DFT results

r2SCAN+U predicts that Cr2PdO6 (Pnnm, orthorhombic) has a distance between the nearest chromium and oxygen atoms of 1.84 Å and a distance between the nearest palladium and oxygen atoms of 1.97 Å.
r2SCAN+rVV10 gives MgNa4Si2Te6 (C2, monoclinic) a closest Si–Si contact distance of 2.34 Å, a distance between the nearest silicon and tellurium atoms of 2.50 Å, a distance between the nearest magnesium and tellurium atoms of 2.95 Å and a distance between the nearest sodium and tellurium atoms of 3.12 Å.
r²SCAN gives NaInB2F8 (P-3, trigonal) a distance between the nearest boron and fluorine atoms of 1.40 Å, a distance between the nearest sodium and fluorine atoms of 2.27 Å and a distance between the nearest indium and fluorine atoms of 3.01 Å.
r²SCAN predicts that Ba2ScPd7P3 (I-4m2) has a distance between the nearest palladium and phosphorus atoms of 2.42 Å, a closest Pd–Pd contact distance of 2.80 Å, a distance between the nearest scandium and palladium atoms of 2.80 Å and a distance between the nearest barium and phosphorus atoms of 3.17 Å.
r²SCAN predicts that GaCo3Mo2 (P63/mmc, hexagonal) has a closest Co–Co contact distance of 2.28 Å, a distance between the nearest cobalt and gallium atoms of 2.43 Å and a distance between the nearest molybdenum and cobalt atoms of 2.77 Å.
r²SCAN gives Ca3PdAg8 (R3m) a closest Ag–Ag contact distance of 2.77 Å, a distance between the nearest calcium and silver atoms of 3.08 Å and a distance between the nearest palladium and silver atoms of 3.10 Å.
r²SCAN gives MnSr2S2F2 (P-4m2, tetragonal) a distance between the nearest manganese and sulfur atoms of 2.44 Å and a distance between the nearest strontium and fluorine atoms of 2.45 Å.
r²SCAN predicts that Pd4Ba3As4 (C2/m, monoclinic) has a distance between the nearest palladium and arsenic atoms of 2.53 Å and a distance between the nearest barium and palladium atoms of 3.36 Å.
r²SCAN predicts that Ga3RhCo2Hf3 (P-62m, hexagonal) has a distance between the nearest rhodium and gallium atoms of 2.55 Å, a distance between the nearest cobalt and gallium atoms of 2.56 Å and a distance between the nearest hafnium and cobalt atoms of 2.70 Å.
r²SCAN gives ZrPd2Zn (Pmmn) a distance between the nearest palladium and zinc atoms of 2.69 Å and a distance between the nearest zirconium and palladium atoms of 2.74 Å.
r2SCAN+U gives LiCu2BP2O8(OH)2 (P212121) a distance between the nearest hydrogen and oxygen atoms of 0.98 Å, a distance between the nearest boron and oxygen atoms of 1.46 Å, a distance between the nearest phosphorus and oxygen atoms of 1.53 Å, a distance between the nearest copper and oxygen atoms of 1.91 Å and a distance between the nearest lithium and oxygen atoms of 1.91 Å.
r²SCAN predicts that Ag3Ni2La4 (P2/m, monoclinic) has a closest Ni–Ni contact distance of 2.50 Å, a distance between the nearest lanthanum and nickel atoms of 2.78 Å, a distance between the nearest nickel and silver atoms of 2.88 Å and a closest Ag–Ag contact distance of 3.03 Å.
r2SCAN+rVV10 gives Si3CCl7 (C2/c, monoclinic) a distance between the nearest silicon and carbon atoms of 1.85 Å and a distance between the nearest silicon and chlorine atoms of 2.02 Å.
r²SCAN gives ReLuRa2O6 (Fm-3m, cubic) a distance between the nearest rhenium and oxygen atoms of 1.98 Å, a distance between the nearest lutetium and oxygen atoms of 2.22 Å and a distance between the nearest radium and oxygen atoms of 2.97 Å.
r²SCAN predicts that FeNi4Pt (Cmmm) has a closest Ni–Ni contact distance of 2.46 Å, a distance between the nearest iron and nickel atoms of 2.56 Å and a distance between the nearest iron and platinum atoms of 2.56 Å.
r²SCAN predicts that cubic Laves phase Ni2La has a closest Ni–Ni contact distance of 2.58 Å and a distance between the nearest lanthanum and nickel atoms of 3.03 Å.
r2SCAN+rVV10 predicts that Cd6Ba11Sb12 (C2/m, monoclinic) has a distance between the nearest cadmium and antimony atoms of 2.82 Å, a closest Sb–Sb contact distance of 2.82 Å and a distance between the nearest barium and antimony atoms of 3.40 Å.
r2SCAN+U predicts that V2FeCuO7 (C2, monoclinic) has a distance between the nearest vanadium and oxygen atoms of 1.67 Å, a distance between the nearest iron and oxygen atoms of 1.95 Å and a distance between the nearest copper and oxygen atoms of 2.02 Å.
r²SCAN predicts that CoSc2Si2 (C2/m, monoclinic) has a distance between the nearest cobalt and silicon atoms of 2.26 Å and a distance between the nearest scandium and silicon atoms of 2.72 Å.
r2SCAN+rVV10 predicts that C10H12Cl2CuO6 (C2/c) has a distance between the nearest hydrogen and oxygen atoms of 0.97 Å, a distance between the nearest hydrogen and carbon atoms of 1.09 Å, a distance between the nearest carbon and oxygen atoms of 1.26 Å, a closest C–C contact distance of 1.39 Å, a distance between the nearest carbon and chlorine atoms of 1.72 Å and a distance between the nearest copper and oxygen atoms of 1.96 Å.
r²SCAN gives AlCo28 (I-43m, cubic) a closest Co–Co contact distance of 2.21 Å and a distance between the nearest cobalt and aluminum atoms of 2.67 Å.
r²SCAN predicts that LuNa9Si4S12 (C2, monoclinic) has a distance between the nearest silicon and sulfur atoms of 2.10 Å, a distance between the nearest lutetium and sulfur atoms of 2.73 Å and a distance between the nearest sodium and sulfur atoms of 2.75 Å.
r2SCAN+U predicts that PuCuCs2I6 (C2/m, monoclinic) has a distance between the nearest copper and iodine atoms of 2.49 Å, a distance between the nearest plutonium and iodine atoms of 3.09 Å and a distance between the nearest cesium and iodine atoms of 4.03 Å.
r2SCAN+rVV10 predicts that TlAu3O6 (C2/m) has a distance between the nearest gold and oxygen atoms of 1.97 Å and a distance between the nearest thallium and oxygen atoms of 2.31 Å.
r²SCAN gives WCa2O5 (P21/c, monoclinic) a distance between the nearest tungsten and oxygen atoms of 1.87 Å and a distance between the nearest calcium and oxygen atoms of 2.30 Å.
r²SCAN predicts that Rh3AgCa2O8 (R3m, rhombohedral) has a distance between the nearest rhodium and oxygen atoms of 1.99 Å, a distance between the nearest calcium and oxygen atoms of 2.19 Å and a distance between the nearest silver and oxygen atoms of 2.25 Å.
r²SCAN gives NiSrGeSi2 (I4mm, tetragonal) a distance between the nearest nickel and silicon atoms of 2.31 Å, a distance between the nearest nickel and germanium atoms of 2.45 Å and a distance between the nearest strontium and germanium atoms of 3.12 Å.
r2SCAN+U predicts that Pu2La2O7 (Fd-3m, cubic) has a distance between the nearest plutonium and oxygen atoms of 2.23 Å and a distance between the nearest lanthanum and oxygen atoms of 2.41 Å.
r²SCAN gives Au3AgLa4 (Pmm2, orthorhombic) a distance between the nearest silver and gold atoms of 3.07 Å, a closest Au–Au contact distance of 3.14 Å, a distance between the nearest lanthanum and gold atoms of 3.17 Å and a distance between the nearest lanthanum and silver atoms of 3.20 Å.
r2SCAN+rVV10 predicts that NbRhTe4 (Pmn21) has a distance between the nearest rhodium and tellurium atoms of 2.64 Å and a distance between the nearest niobium and tellurium atoms of 2.65 Å.
r2SCAN+rVV10 predicts that Cs2Hg2UBr6 (C2/m) has a distance between the nearest uranium and bromine atoms of 2.79 Å, a distance between the nearest mercury and bromine atoms of 3.42 Å and a distance between the nearest cesium and bromine atoms of 3.64 Å.
r2SCAN+U gives MnMg30CaO32 (P4/mmm, tetragonal) a distance between the nearest magnesium and oxygen atoms of 2.01 Å, a distance between the nearest manganese and oxygen atoms of 2.16 Å and a distance between the nearest calcium and oxygen atoms of 2.22 Å.